crystal, space group, system, functional, remark, result
third transition state in the aqueous cleavage of the Si-O bond of SiH(OH)2-OSiH3 (a cluster model of hydrogen silsesquioxane) by HF, -, "3 further explicit waters, etchant at 1 mol/L, associative path; at this point: Si-O breaks", B3LYP-D4/C-PCM, -, Si-O distance (bond to the leaving group) 2.279 Å; magnitude of the imaginary frequency 80 cm-1
atomic H on the stepped Ir(211) surface, -, "H coverage 1.4 atoms/nm², lowest-energy site", rev-vdW-DF2, -, height of H above the clean surface's top atoms 1.11 Å; distance from H to the nearest Ir 1.81 Å; Bader charge of H -0.14 e
non-crystalline In-Zn oxide of metal composition In:Zn = 1:3, -, "Zn atom (bonded to 4 O; 2.58 Å from the defect) at interstitial H (charge -1; as H on metal; nearest metals Zn at 1.6 Å, Zn at 1.7 Å, Zn at 2.6 Å, Zn at 2.6 Å and Zn at 2.8 Å)", LAK on r2SCAN geometries, such values missed their lab check; a learned potential made the glass; usually not the lowest form at this charge; includes a lasting rearrangement of the glass, quadrupole coupling C_Q of ⁶⁷Zn -22.1 MHz
zinc-blende GeSi, F-43m, "Ca on Si's site, ordered model, charge -2, Ca relaxed off the site", HSE06, "from a small supercell, whose images affect the defect strongly", distance from Ca to Ge (the 3 nearest Ge among the neighbors of Ca and of its starting site) 2.80 Å; stretching force constant between Ca and Ge (the 3 nearest Ge among the neighbors of Ca and of its starting site) 4.7 eV/Å²; distance from Ca to Ge (the 4th nearest Ge among the neighbors of Ca and of its starting site) 2.84 Å; stretching force constant between Ca and Ge (the 4th nearest Ge among the neighbors of Ca and of its starting site) 4.4 eV/Å²
amorphous InGaZnO_x (In/Ga/Zn molar ratio 1/3/2), -, "O atom (bonded to 2 Ga and 1 Zn; 2.95 Å from the defect) at an O vacancy holding two H (charge 0; as two H on metals; the missing O was bonded to 2 Ga and 1 Zn; nearest metals Ga at 1.9 Å, Ga at 2.0 Å, Zn at 2.2 Å, Ga at 3.1 Å and Ga at 3.2 Å)", r2SCAN, such values missed their lab check; a learned potential made the glass, quadrupole coupling C_Q of ¹⁷O 4.87 MHz; field-gradient asymmetry η 0.84
Mg-doped wurtzite ZnO with Mg on 66.7% of cation sites, -, "(0001)-oriented film at 0% biaxial strain, single Mg32Zn16O48 special quasirandom structure, monodomain", PBEsol, not checked against measurements, elastic constant C11 193 GPa; elastic constant C12 107 GPa; elastic constant C13 97 GPa; elastic constant C33 157 GPa; elastic constant C44 48 GPa
step from cyclo[C(C(C)(CH3))CHCHC(C)CHCH]* and O* (initial state) to cyclo[C(C(C)(CH3))CHCC(C)CHCH]* and OH* (final state) on the Ru(10-11) facet, -, -, optB88-vdW//rev-vdW-DF2, the same calculation in rev-vdW-DF2 missed its lab check, activation barrier from the separately adsorbed reactants 1.63 eV
HfF4(100), -, "top Hf atom (originally bonded to 6 F) carrying 3 HCOO (the surface has 3 F fewer), 1.52 nm² cell", r2SCAN+rVV10, -, Bader charge of the Hf atom 2.93 e; total Bader charge of the ligands -1.99 e; outward displacement of the Hf atom 0.06 Å; length of the Hf atom's shortest bond to the surface 2.06 Å; number of the Hf atom's remaining bonds to the surface 5
"SnO2 (tetragonal, P42/mnm) with 3.12% Cl occupancy of the O site (1.7×10²¹ cm⁻³)", -, "ordered uncharged dopants of point symmetry mm2, r2SCAN-optimized lattice of the undoped material, spin-orbit effects ignored", TASK on r2SCAN geometries, "the same calculation in HSE06 missed its lab check; another form is close in energy, and other methods may prefer it", Fermi level above the valence band edge 4.072 eV; rise of the absorption edge 1.656 eV; optical effective mass of the electrons 0.475 m_e; unscreened plasma energy 2.24 eV
"SiO2 (amorphous, Si-CH3 coverage 4.1 nm⁻²)", -, "etch step (*O)3Si(CH3) + HCl(g) → (*O)3SiCl + CH4(g) (HCl replacing CH3), reacting Si initially has nearest neighbors O at 1.62, 1.64 and 1.67 Å and C at 1.85 Å and loses its bond to the one at 1.85 Å, 1.45 nm² cell", HSE06-D3(BJ)//r2SCAN+rVV10 with a CCSD(T) cluster correction, not checked against measurements; one patch of a glass that a learned potential made; one site of one small amorphous model, adsorption energy before reaction (negative if bound) -0.29 eV
the gas-phase dissociation InCl2(NiPr2)⁺ → InCl2 + NiPr2⁺ (rearranged), -, -, ωB97M-V//ωB97X-D3(BJ), not checked against measurements, dissociation energy at 0 K -0.04 eV
Si impurity replacing Hf at the 180° DW on (010) in the polar o-phase (Pca2_1) of HfO2, -, "opposite tetragonal-mode signs in the two domains, no polar-layer offset (locally Pbca), q = 0, defect at nonpolar parent coordinates (0, 0, 0), 106 Å² of DW per defect", r2SCAN on r2SCAN+rVV10 geometries, not checked against measurements, binding energy to the wall (positive if they attract) 0.007 eV; size of its energy difference between the two domains 0.001 eV